Computed values

Zn₂SiO₄ [Pbam, #55], (010) surface plane, film thickness 4.7 Å by DFT (PBE) => electron affinity 3.4 eV
TiNbAl₆ [Cmmm, #65] by DFT (r2SCAN) (remark: doubtful: it includes the strain energy of another functional's geometry) => ΔE_mix vs. I4/mmm NbAl₃ and I4/mmm TiAl₃ 2.661 meV per atom
Zr₂In₃Al₃ [P-4m2, #115], neutral aluminum vacancy (next to 4 Al, 4 In and 4 Zr), vs. pure elements, 32 atoms/cell by SevenNet-0 (machine-learned potential) => E_f 0.9 eV
GeTiO₄ [P-42₁m, #113], (100) surface plane, film thickness 6.8 Å by DFT (PBE) => IP 7.9 eV
SbBN₂ [R3m, #160], (11-20) surface plane, film thickness 8.6 Å by MACE-MPA-0 (machine-learned potential) (remark: doubtful: the cells may differ in a second way, such as a distortion that only some of them made, so their differences needn't come from the stated change) => surface energy σ -2.8 J/m2
WSiC₂ [R3m, #160], neutral carbon vacancy (4-fold site), vs. pure elements, 28 atoms/cell by DFT (PBE) (remark: doubtful: it includes the strain energy of another functional's geometry) => E_f 0.2 eV
La₄Ti₅Te₃O₂₄ [P1, #1], neutral titanium vacancy (site 1 of 5), calculated in a cell of 36 atoms by DFT (r2SCAN) => net μ_spin per cell 2 Bohr magnetons, maximum local spin moment 0.722 Bohr magnetons
alpha-LiGaO₂ [R-3m, #166], (11-20) surface plane, film thickness 8.7 Å by DFT (PBE) => IP 5.9 eV